First-principles data

formula & space group & case & theory & result \\
\hline
SrRu2AsP & I4mm & 99Ru Mössbauer spectrum & r2SCAN meta-GGA & isomer shift against Ru metal (Ru) -0.49 mm/s; quadrupole coupling (Ru) 0.38 mm/s; field gradient Vzz (Ru) 4.95 ×10²¹ V/m²; field gradient's asymmetry (Ru) 0.38 \\
tetragonal CrRuPt₂ & P4/mmm & 99Ru Mössbauer resonance & r2SCAN meta-GGA & isomer shift against Ru metal (Ru) -0.25 mm/s; quadrupole coupling (Ru) -0.10 mm/s; field gradient Vzz (Ru) -1.30 ×10²¹ V/m²; field gradient's asymmetry (Ru) 0.00 \\
cubic Ru₂HfGa & Fm-3m & 99Ru Mössbauer resonance & r2SCAN meta-GGA & isomer shift against Ru metal (Ru) -0.43 mm/s; quadrupole coupling (Ru) 0.00 mm/s \\
rhombohedral Sc₄Ni₂Ru & R-3m & 99Ru Mössbauer resonance & r2SCAN meta-GGA & isomer shift against Ru metal (Ru) 0.01 mm/s; quadrupole coupling (Ru) 0.05 mm/s; field gradient Vzz (Ru) 0.65 ×10²¹ V/m²; field gradient's asymmetry (Ru) 0.00 \\
rhombohedral YRu₂RhGa₄ & R-3m & 99Ru Mössbauer resonance & r2SCAN meta-GGA & isomer shift against Ru metal (Ru) -0.49 mm/s; quadrupole coupling (Ru) 0.03 mm/s \\
tetragonal Sc₂MgRu & P4/mmm & 99Ru Mössbauer resonance & r2SCAN meta-GGA & isomer shift against Ru metal (Ru) -0.01 mm/s; quadrupole coupling (Ru) 0.43 mm/s; field gradient Vzz (Ru) 5.59 ×10²¹ V/m²; field gradient's asymmetry (Ru) 0.00 \\
monoclinic W₂Ni₆Ru & C2/m & 99Ru Mössbauer resonance & r2SCAN meta-GGA & isomer shift against Ru metal (Ru) 0.12 mm/s; quadrupole coupling (Ru) -0.48 mm/s; field gradient Vzz (Ru) -6.21 ×10²¹ V/m²; field gradient's asymmetry (Ru) 0.07 \\
monoclinic Ca₄RuGa & C2/c & 99Ru Mössbauer resonance & r2SCAN meta-GGA & isomer shift against Ru metal (Ru) 0.12 mm/s; quadrupole coupling (Ru) 0.38 mm/s; field gradient Vzz (Ru) 4.95 ×10²¹ V/m²; field gradient's asymmetry (Ru) 0.45 \\
orthorhombic Li₂CuRuF₈ & Cmmm & 99Ru Mössbauer resonance & r2SCAN meta-GGA & isomer shift against Ru metal (Ru) -0.31 mm/s; quadrupole coupling (Ru) 1.29 mm/s; field gradient Vzz (Ru) 16.6 ×10²¹ V/m²; field gradient's asymmetry (Ru) 0.18 \\
tetragonal LaNbRu₂ & P4/mmm & 99Ru Mössbauer resonance & r2SCAN meta-GGA & isomer shift against Ru metal (Ru) 0.00 mm/s; quadrupole coupling (Ru) 0.16 mm/s; field gradient Vzz (Ru) 2.11 ×10²¹ V/m²; field gradient's asymmetry (Ru) 0.00 \\
monoclinic Cs₂Rb₂RuO₄ & C2/m & 99Ru Mössbauer resonance & r2SCAN meta-GGA & isomer shift against Ru metal (Ru) 0.36 mm/s; quadrupole coupling (Ru) 0.06 mm/s; field gradient Vzz (Ru) 0.78 ×10²¹ V/m²; field gradient's asymmetry (Ru) 0.32 \\
tetragonal CoMnRuO₆ & P4₂nm & 99Ru Mössbauer resonance & r2SCAN meta-GGA & isomer shift against Ru metal (Ru) 0.02 mm/s; quadrupole coupling (Ru) 1.36 mm/s; field gradient Vzz (Ru) 17.6 ×10²¹ V/m²; field gradient's asymmetry (Ru) 0.93 \\
Ac3Cu2RuO9 & C2/m & 99Ru Mössbauer spectrum & r2SCAN meta-GGA & isomer shift against Ru metal (Ru) 0.02 mm/s; quadrupole coupling (Ru) 0.25 mm/s; field gradient Vzz (Ru) 3.20 ×10²¹ V/m²; field gradient's asymmetry (Ru) 0.45 \\
orthorhombic MgRuB₄ & Pbam & 99Ru Mössbauer resonance & r2SCAN meta-GGA & isomer shift against Ru metal (Ru) -0.18 mm/s; quadrupole coupling (Ru) -0.09 mm/s; field gradient Vzz (Ru) -1.20 ×10²¹ V/m²; field gradient's asymmetry (Ru) 0.54 \\
Mg2Ni2RuZn5 & P4/mbm & 99Ru Mössbauer spectrum & r2SCAN meta-GGA & isomer shift against Ru metal (Ru) -0.65 mm/s; quadrupole coupling (Ru) 0.31 mm/s; field gradient Vzz (Ru) 3.96 ×10²¹ V/m²; field gradient's asymmetry (Ru) 0.00 \\
tetragonal Sc₃RuRh₂ & P4/mmm & 99Ru Mössbauer resonance & r2SCAN meta-GGA & isomer shift against Ru metal (Ru) -0.11 mm/s; quadrupole coupling (Ru) 0.21 mm/s; field gradient Vzz (Ru) 2.70 ×10²¹ V/m²; field gradient's asymmetry (Ru) 0.00 \\